{"formula": "CaCN2", "sg": "R-3m", "xc": "r2SCAN+U, at the ground state's structure", "estimated energy gap from the Eu²⁺ 5d level to the bottom of the conduction band [eV]": 0.55}
{"formula": "Ba3Ir4Sn4", "sg": "I-43m", "case": "(310) surface", "xc": "r2SCAN+rVV10", "surface energy σ [J/m^2]": 1.21}